Cd2Hg2Se3Te [P3m1] by r2SCAN -> cell volume per atom 30.8 Å³ per atom
PtRh4Ti5 [P4/mmm, No. 123], with the lattice vectors of Ti5Co4Pt by r2SCAN -> average distance from each atom to its closest neighbor 2.607 Å, average distance from the Rh site to the atoms in its nearest-neighbour shell 2.696 Å
Zn3Be2S5 [R3m, No. 160], under 5 GPa by PBEsol -> orientationally averaged effective hole mass (harmonic average) 0.492 mₑ
ScCs2I5 [P4/mmm, No. 123], uniaxial strain ∥ [001]: -0.75% by MS-PBEl (remark: doubtful) -> orientationally averaged effective hole mass (harmonic average) 1.244 mₑ
Nb3Co [P4/mmm] by LDA -> net spin moment 0.20 μ_B/atom
SrPd4O8 [R-3m] by PBEsol -> cell volume per atom 14.8 Å³ per atom
AlGa2P2As [I4/mmm, No. 139], with the lattice vectors of In2AlP2As by N12-SX -> DOS within ~0.2 eV of EF 0.438 states/eV per atom
NiAg2Ir [I4/mmm, No. 139] by r2SCAN -> density 12.99 g/cm^3, average distance from each atom to its closest neighbor 2.671 Å, a-axis length 3.777 Å, lattice constant c 8.361 Å, average distance from the Ag site to its 12 nearest neighbors 2.768 Å
GaAlSc6O [P42/mmc, No. 131] by r2SCAN -> DOS within ~0.4 eV of EF 0.970 states/eV per atom, E − E(F-43m ordering) 0.092 meV per atom
Zr2FeN [P63/mmc] by TM -> ΔEf -0.78 eV/atom
Ag3NiCo2 [P3m1, No. 156] by TPSS -> net spin moment 0.69 μ_B/atom
CuNi [C2, No. 5] by rSCAN -> net spin moment 0.18 μ_B/atom
CuAg6 [R-3, No. 148] by AM05 -> cell volume per atom 16.0 Å³ per atom
Co4MoNb [F-43m, No. 216] by MACE-MPA-0 (machine-learned potential) -> cell volume per atom 12.4 Å³ per atom
CuPt-ordered InAs0.5Sb0.5 by r2SCAN -> cell volume per atom 31.8 Å³ per atom
ordered ZnGeP0.5As1.5 [P1, No. 1], uniaxial strain ∥ [100]: -2% by r2SCAN -> longest As–X distance (X = first-shell neighbor) 2.526 Å, average strain perpendicular to the loading direction 0.483 %
NpB12 (neptunium dodecaboride) [Fm-3m, No. 225] by HISS -> net spin moment 0.24 μ_B/atom
Ba2Cs2STe2 [C2/m, No. 12] by CAM-B3LYP -> computed min. direct gap 5.405 eV
ZnAs2F12 [P-1, No. 2], under 1.5 GPa by HSE06+D3(BJ) -> computed min. direct gap 7.024 eV
Pt2ZrS6 [C2/m, No. 12] by LDA (remark: doubtful: it includes the strain energy of another functional's geometry) -> ΔEf -0.86 eV/atom
Ba3SiS4O [R3m] by r²SCAN+SOC -> cell volume per atom 28.1 Å³ per atom
AsTe [Fm-3m, No. 225] by HSE06 -> DOS within ~0.2 eV of EF 0.468 states/eV per atom, mean Fermi velocity ⟨vF⟩ 16.49 10⁵ m/s
Cu3AgHf2S4Se2 [P1] by PET-OMat-S (machine-learned potential) -> polycrystalline shear modulus in the Voigt-Reuss-Hill approximation 14.58 GPa, modulus of elasticity (Hill average) 40.45 GPa, ν (Hill average) 0.387, longitudinal wave speed cL in a polycrystal 3.666 km/s, vt (polycrystal) 1.572 km/s, Debye temperature from elastic wave velocities 188.5 K
Ag5Al2 [I4/mmm], at 7.5 GPa by PBEsol -> DOS within ~0.2 eV of EF 0.224 states/eV per atom